Calculated properties

Within PBEsol+DMFT, chromium tetraboride in #71 is found to have a largest local d moment surviving at long times in the paramagnet of 0.036 μ_B and a largest instantaneous d-electron local moment of 1.790 μ_B.

Substitutional Bi on the Al site (next to 5 Al and 6 Cu) in η2-CuAl in C2/m (1 in 15) was studied in PBEsol, where its substitutional energy equals 1.88 eV.